First-principles data

Q: What does hybrid DFT (HSE06) give for an O vacancy near the o-HfO<sub>2</sub>(100)/a-SiO<sub>2</sub> interface (4.4 Å into the amorphous SiO2 from interface 1, at a site bonded to 2 Si) (remark: one site in one model; this method missed its lab check)?
A: The isotropic Si-29 hyperfine coupling constant of the atom with the largest spin density, charge state +1 is -1063.1 MHz.